[PBE+D3(BJ)] triclinic Al3GaP2As2 in P1, neutral P-on-As antisite (P_As) (next to 2 Al and 2 Ga), periodic cell with 32 atoms: theoretical largest eigenvalue gap in the neighborhood of the Fermi level = 1.511 eV, theoretical gap between the highest occupied and lowest unoccupied levels = 1.511 eV
[PET-OMAD-S+D3(BJ) (machine-learned potential)] monoclinic SnZrS2Se2 in Pm, two-dimensional crystal, 1-layer-thick film: energy of cleavage = 0.58 J m-2
[GGA-PBEsol] tetragonal ordered Hg0.2Zn0.8Te in I-4, Ga replacing Hg (Ga_Hg), substituted fraction x = 1/4 (remark: doubtful): substitution energy = 0.45 eV
[vdW-DF] TiSnS2Se2 in P3m1, neutral S-on-Sn antisite, 24-atom cell, from the pure elements (remark: doubtful: it includes the strain energy of another functional's geometry): energy of formation = 1.40 eV
[GGA-PBEsol] cubic MnSe2 (manganese diselenide) in Pa-3 (remark: not the ground state): electronic DOS in a window of about ±0.4 eV centered on the Fermi energy = 0.736 states/eV per atom, spin polarization near the Fermi level = -86.90 %, largest local magnetic moment (spin contribution) = 1.112 Bohr magnetons [experiment: MnSe2 (pyrite, Pa-3): ordered moment 5 μB (for Mn)]
[GGA-PBE] rutile-type nickel(II) fluoride, neutral H interstitial (H_i), supercell of 24 atoms, under nickel-rich conditions: energy of formation = 1.27 eV
[MACE-MPA-0+D3(BJ) (machine-learned potential)] orthorhombic NaNO2 (sodium nitrite) in Imm2, (010) facet, 13.7 Å thick: surface formation energy = 0.56 J m-2
[GGA-PBE] monoclinic Cu2H in C2/m: electronic DOS in a window of about ±0.4 eV centered on the Fermi energy = 0.170 states/eV per atom
[GGA-PBEsol] monoclinic GaMo4Se4S4 in Cm, neutral vacancy on the Mo sublattice (V_Mo) (next to 3 Mo, 3 S and 3 Se), periodic cell with 26 atoms: net spin magnetization integrated over the cell = 0.882 Bohr magnetons, largest local magnetic moment (spin contribution) = 0.167 Bohr magnetons
[LDA] CsCl-type nickel monoaluminide: electronic DOS in a window of about ±0.2 eV centered on the Fermi energy = 0.396 states/eV per atom, average vF = 7.583 10⁵ m/s
[GGA-PBE] orthorhombic Al2NiPt (100) in Pmn21, 4.1 Å thick: average nearest-neighbor distance ⟨dNN⟩ = 2.488 Å, slab thickness between the outermost nuclei = 2.120 Å, min. internuclear distance = 2.449 Å
[GGA-PBEsol] monoclinic ordered Sn0.5Si0.5O2 in P21, P replacing O (P_O) (site 1 of 4), substituted fraction x = 1/16: net spin magnetization integrated over the cell = 1 Bohr magnetons, largest local magnetic moment (spin contribution) = 0.378 Bohr magnetons
[GGA-PBEsol] ZrTiN2 in P-6m2, (11-20) surface, 6.2 Å film: surface formation energy = 2.86 J m-2
[PBEsol+D3(BJ)] tetragonal ordered In0.5Al0.5N in I-42d, neutral Al-on-In antisite (Al_In), 32-atom simulation cell, with respect to the elemental phases (remark: doubtful: it includes the strain energy of another functional's geometry): energy of formation = -2.28 eV
[BLYP+D3] ZnPS3 in C2/m: electron effective mass m* = 0.30 mₑ
[revTPSS] monoclinic InVMnB2 in C2/m (remark: doubtful: it includes the strain energy of another functional's geometry): formation energy per atom = -0.32 eV atom⁻¹
[LDA] trigonal MoW3S2Se6 in P3m1, As replacing S (As_S) (next to 3 Mo), substituted fraction x = 1/6 (remark: doubtful: it includes the strain energy of another functional's geometry): substitution energy = 2.03 eV
[r²SCAN+rVV10+SOC] PtNiSi2 in Pmc21, (010) surface, 17.6 Å film (remark: doubtful: it includes the strain energy of another functional's geometry): surface formation energy = 2.52 J m-2
[GGA-PBE] tetragonal Os2LuSi2 in I4/mmm (remark: doubtful: it includes the strain energy of another functional's geometry): formation energy per atom = -0.62 eV atom⁻¹
[MACE-MPA-0 (machine-learned potential)] HfZrTi2O8 in I-4m2, neutral Ti vacancy (site 2 of 2), 36-atom cell, from the pure elements: energy of formation = 14.11 eV
[HSE06@PBE] In2AlAs3 in Imm2, (010) surface, 6.3 Å film: EA = 4.34 eV
[SevenNet-l3i5 (machine-learned potential)] Co5Ni in P2/m, (001) surface, 18.0 Å film: surface formation energy = 1.98 J m-2
[GFN1-xTB (tight binding)] Si7Ge in R3, P substituting for Ge, 1 in 4: electronic DOS in a window of about ±0.4 eV centered on the Fermi energy = 0.224 states/eV per atom
[GGA-PBEsol] monoclinic Si4GeC in Pm (remark: doubtful: the cell and its end members may not have kept one structure): mixing energy relative to Si2C and Si2Ge in the Pm structure = 10.71 meV/atom